Calculated properties

formula & case & theory & remark & dissociation energy at 0 K [eV] \\
\hline
the gas-phase dissociation GeHEt2⁻ → GeEt2 + H⁻ & - & ωB97M-V//ωB97X-D3(BJ) & not checked against measurements & 2.85 \\
unimolecular decomposition of the free OsOF2 cation to O + OsF2⁺ & - & ωB97M-V//ωB97X-D3(BJ) & not checked against measurements & 5.53 \\
the gas-phase dissociation RhCp(cod)⁺ → Rh(cod) + Cp⁺ & cod: 1,5-cyclooctadiene & ωB97M-V//ωB97X-D3(BJ) & not checked against measurements & 5.74 \\
removal of a neutral NCO fragment from AsCl2(NCO)⁺ in vacuum to leave AsCl2⁺ & - & ωB97M-V//ωB97X-D3(BJ) & not checked against measurements & 1.59 \\
reaction TeO2(OH)⁺(g, rearranged) → TeO(OH)⁺(g) + O(g) & - & ωB97M-V//ωB97X-D3(BJ) & not checked against measurements & 1.99 \\
OH⁻ loss from PtO(OH)⁻ to form PtO in the gas phase & - & ωB97M-V//ωB97X-D3(BJ) & not checked against measurements & 4.54 \\
gas-phase dissociation AlMe(iBu)⁺ → AlMe + iBu⁺ (rearranged) & - & ωB97M-V//ωB97X-D3(BJ) & not checked against measurements & 2.32 \\
gas-phase dissociation Ta(NtBu)F2⁺ → Ta(NtBu)F⁺ + F & - & ωB97M-V//ωB97X-D3(BJ) & not checked against measurements & 5.87 \\
the gas-phase dissociation RuFCl3⁺ → RuFCl2⁺ + Cl & - & ωB97M-V//ωB97X-D3(BJ) & not checked against measurements; a ground state's spin is unsure & 2.20 \\
gas-phase dissociation Nb(O)H3⁺ (rearranged) → Nb(O)H2⁺ (rearranged) + H & - & ωB97M-V//ωB97X-D3(BJ) & not checked against measurements; a ground state's spin is unsure & 2.42 \\
gas-phase fragmentation of the RhI(CO)2⁻ anion to Rh(CO)2⁻ and atomic iodine & - & ωB97M-V//ωB97X-D3(BJ) & not checked against measurements & 3.08 \\
reaction MnO3Cl⁺(g, rearranged) → MnO2Cl(g) + O⁺(g) & - & ωB97M-V//ωB97X-D3(BJ) & not checked against measurements; unsure, as CCSD(T) disagrees; the double hybrid and the other functionals disagree; spin-contaminated; a ground state's spin is unsure & 5.81 \\
gas-phase dissociation MoCl(PMe3)⁻ → MoCl⁻ + PMe3 & - & ωB97M-V//ωB97X-D3(BJ) & not checked against measurements; a ground state's spin is unsure & 0.95 \\
dissociation of gaseous TaClBr⁺ into TaCl and Br⁺ & - & ωB97M-V//ωB97X-D3(BJ) & not checked against measurements; includes a large, rough spin-orbit shift; a ground state's spin is unsure & 8.22 \\
gas-phase dissociation Ru(Me-amd)(CO)2⁺ → Ru(CO)2 + Me-amd⁺ (rearranged) & Me-amd: N,N'-dimethylacetamidinato & ωB97M-V//ωB97X-D3(BJ) & not checked against measurements; a ground state's spin is unsure & 5.16 \\
gas-phase dissociation CoCp(CO)⁺ → Co(CO) + Cp⁺ & - & ωB97M-V//ωB97X-D3(BJ) & not checked against measurements; unsure, as CCSD(T) disagrees; a ground state's spin is unsure; spin-contaminated & 4.94 \\
the gas-phase dissociation InMe2(CH2SiMe3)⁻ → InMe2 + CH2SiMe3⁻ & - & ωB97M-V//ωB97X-D3(BJ) & not checked against measurements & 2.35 \\
gas-phase dissociation GeH2(iBu)⁺ → GeH2 + iBu⁺ (rearranged) & - & ωB97M-V//ωB97X-D3(BJ) & not checked against measurements & 1.51 \\
the gas-phase dissociation AlCl2(NiPr2)⁻ → AlCl(NiPr2) + Cl⁻ & - & ωB97M-V//ωB97X-D3(BJ) & not checked against measurements & 2.20 \\
the gas-phase dissociation CH2FCF2⁻ (in loosely held pieces) → CH2=CF2 + F⁻ & parent molecule: 1,1,2-trifluoroethyl radical & ωB97M-V//ωB97X-D3(BJ) & not checked against measurements & 0.82 \\
gas-phase dissociation FeCpH(CO)⁺ (rearranged) → FeH(CO) + Cp⁺ & - & ωB97M-V//ωB97X-D3(BJ) & not checked against measurements & 4.55 \\
unimolecular decomposition of the free RhOCl cation to O + RhCl⁺ & - & ωB97M-V//ωB97X-D3(BJ) & not checked against measurements; unsure, as CCSD(T) disagrees; a ground state's spin is unsure & 2.52 \\
the gas-phase dissociation ZrCl2Br⁻ → ZrClBr + Cl⁻ & - & ωB97M-V//ωB97X-D3(BJ) & not checked against measurements; a ground state's spin is unsure; spin-contaminated & 3.13 \\
gas-phase dissociation SnEtCl⁺ → SnEt⁺ + Cl & - & ωB97M-V//ωB97X-D3(BJ) & not checked against measurements & 2.54 \\